- Al(CH3)2F adsorbed on Rh(111): rev-vdW-DF2 (remark: this method missed its lab check on binding energies; some starts fell apart, so it may be short-lived) harmonic Gibbs free energy of adsorption at 10 Pa and 200 °C -0.61 eV, harmonic Gibbs free energy of adsorption at 10 Pa and 300 °C -0.34 eV, harmonic Gibbs free energy of adsorption at 10 Pa and 400 °C -0.07 eV
- amorphous InGaZnO4 of low density (5.24 g/cm³), Zn atom (bonded to 4 O; 3.23 Å from the defect) at interstitial H (charge -1; as a hydroxyl; nearest metals Zn at 2.4 Å, Ga at 2.6 Å, In at 2.6 Å, In at 2.7 Å and Ga at 2.9 Å): r2SCAN (remark: not checked against measurements; a learned potential made the glass; metals trap two of the electrons, and in HSE06 such forms are almost never as stable as charge +1; without the cell's charged background, about 0.2 eV higher per unit of positive charge; with the core hole its sign may differ) initial-state Zn 1s core-level shift (CLS) from the mean Zn binding energy in the defect-free film -0.14 eV, initial-state Zn 1s core-level binding energy shift relative to the same atom in the defect-free structure 0.13 eV
- diamond cubic Si (Fd-3m, No. 227), oxygen-aluminum pair (O_i–Al_Si), charge 0, spin 1/2, about Cs symmetry, nucleus: Si with 3 Si at 2.31 to 2.34 Å and 1 Al at 2.55 Å, with the most spin: PBEsol on HSE06 geometries (remark: this charge is never the stable one; probably depends on the cell's size; sensitive to the k-mesh; the isotropic part lacks core polarization) ²⁹Si Fermi contact term -21.9 MHz, A_dip(²⁹Si) (A∥ = A_iso + 2A_dip) -17.8 MHz
- h-BN-like AlN with 25% Yb substitution on the cation sublattice, layers constrained to be planar, no applied stress, one SQS realization with cell contents Al36Yb12N48: r2SCAN (remark: not checked against measurements) lattice parameter a 3.443 angstrom, lattice constant c 4.416 angstrom
- the aqueous half-reaction [NiF2(H2O)4]⁺ + e⁻ ⇌ [NiF2(H2O)4]: ωB97M-V/SMD//B3LYP-D4 with 12 explicit outer waters (remark: the method's mean absolute error on like measurements is 0.19 V) E° vs SHE 2.64 V
- gas-phase fragmentation of SnBrI3⁺ to Br⁺ and neutral SnI3: ωB97M-V//ωB97X-D3(BJ) (remark: not checked against measurements) energy change on dissociation at 0 K 5.20 eV
- (101) surface of α-cristobalite SiO2 with a single-silanol density of 4.9 nm⁻², etch step (*O)3SiF + CHF3(g) → (*O)2SiF2 + *OCHF2 (CHF3 breaking the Si-O back bond), A_cell = 1.63 nm²: transition-state theory on r2SCAN+rVV10 (remark: this method missed its lab check on barriers) log10 of the elementary-step rate per free surface site in s⁻¹ from the gas at p = 1 Torr and T = 25 °C -39.6, log10 of the elementary-step rate per free surface site in s⁻¹ from the gas at p = 1 Torr and T = 250 °C -21.9, log10 of the elementary-step rate per free surface site in s⁻¹ from the gas at p = 1 Torr and T = 600 °C -12.2, log₁₀ of the surface reaction rate constant k (s⁻¹) from the adsorbed state at 25 °C -34.7, log₁₀ of the surface reaction rate constant k (s⁻¹) from the adsorbed state at 250 °C -14.7, log₁₀ of the surface reaction rate constant k (s⁻¹) from the adsorbed state at 600 °C -4.0
- gas-phase DEA reaction SnOI + e⁻ → SnI⁻ + O: PBE0-D3(BJ)//ωB97X-D3(BJ) (remark: not checked against measurements) minimum energy thermochemically required for the reaction at 0 K 1.80 eV